{"formula": "ordered In₀.₅Al₀.₅N", "sg": "Pna2₁, orthorhombic", "case": "Mg substituting for Al, μi fixed by the host's decomposition phases", "xc": "r2SCAN with HSE06 band edges", "remark": "further charges may be stable", "formation energy (charge 0, Fermi level at VBM) [eV]": 2.03, "formation energy (charge -1, Fermi level at VBM) [eV]": 2.74}
{"formula": "RuMoP", "sg": "Pnma, orthorhombic", "xc": "r²SCAN", "net spin moment [μB/atom]": 0.00}
{"formula": "MnCoTe₂", "sg": "P-4m2, tetragonal", "xc": "r2SCAN+rVV10", "DOS(EF) (with SOC) [per eV per atom]": 0.35}
{"formula": "jeppeite (Ti₆K₂O₁₃)", "case": "(100) facet, top layer a half-occupied layer of O, then K", "xc": "r²SCAN", "theoretical band gap at the surface [eV]": 3.16}
{"formula": "TiAgLaO₄", "sg": "P4/nmm, tetragonal", "case": "(101) facet, top layer O, then La", "xc": "r²SCAN", "change in distance of the outermost O atoms from the slab midplane on relaxation [Å]": -0.06}
{"formula": "RuSeS", "sg": "P213", "case": "(111) surface, ending in 3 S over Se, from the bulk band edges", "xc": "r²SCAN", "electron affinity (EA) [eV]": 5.59}
{"formula": "ordered Sr₀.₅Ca₀.₅F₂", "sg": "R-3m, rhombohedral", "case": "S substituting for F, 6c site (0, 0, 0.13)", "xc": "r2SCAN with HSE06 band edges", "remark": "further charges may be stable", "transition level ε(+3/+2) measured from the VBM [eV]": 2.04, "transition level ε(+3/+2) measured down from the CBM [eV]": 7.00, "transition level ε(+2/+1) measured from the VBM [eV]": 2.76, "transition level ε(+2/+1) measured down from the CBM [eV]": 6.28, "transition level ε(+1/0) measured from the VBM [eV]": 3.79, "transition level ε(+1/0) measured down from the CBM [eV]": 5.25}
{"formula": "Tb₃ONSe₂", "sg": "C2/m, monoclinic", "case": "Er substituting for Tb, 4i position, fractional coordinates 0.39, 0, 0.06", "xc": "r2SCAN with HSE06 band edges", "remark": "4f levels left out", "transition level ε(+1/0) measured from the VBM [eV]": 0.00, "transition level ε(+1/0) measured down from the CBM [eV]": 2.93}